Be2Zn3CdSe2Te4 [C2] by r2SCAN (remark: without LO-TO splitting) -> top optical phonon 458 cm-1
CsKH2O2 [P1, triclinic] by r2SCAN (remark: doubtful: the cell and its end members may not have kept one structure) -> energy of mixing from KHO and CsHO in the Cmc21 structure 27.48 meV/atom